When the reaction MoCl5 → MoCl4* + Cl* at a full inhibitor layer of butylphosphonic acid (bound by BuPO3H2 → PC4H10O3* + H*; 2.8 per nm²) on wurtzite-structure (B4) CoO(0001) with 5.7 bridging OH per nm², standing in for the native oxide of cobalt (1.40 nm² cell, gas at 10 Pa) is calculated with transition-state theory on rev-vdW-DF2//r2SCAN+rVV10 (remark: not checked against measurements; a product has no bond to the surface, and might desorb; from a constrained structure, not a true saddle; other bonds change too; the product can fall back, so it assumes a further step that takes 1 s; this method nearly closes the oxide's gap; with estimated vibrations), the log10 of the net turnover frequency in s⁻¹ at 250 °C, neglecting competing reactions is 1.2, the log10 of the net turnover frequency in s⁻¹ at 400 °C, neglecting competing reactions is -0.3 and the log10 of the net turnover frequency in s⁻¹ at 550 °C, neglecting competing reactions is -2.7.
When the reaction RuO4 → RuO3* + O* at a full inhibitor layer of 2,2,6,6-tetramethyl-3,5-heptanedione (enol) (bound by Hthd → C11H19O2* + ½ H2; 1.7 per nm²), less one molecule per cell, on clean TiN(100) (1.78 nm² cell) is calculated with rev-vdW-DF2//r2SCAN+rVV10 (remark: not checked against measurements; from a constrained structure, not a true saddle; its electronic state is in doubt; other bonds change too), the apparent barrier (transition state vs. separated reactants) is -6.11 eV and the transition-state destabilization by the inhibitor (positive if raised), inhibited minus uninhibited surface at their respective best sites is -0.49 eV.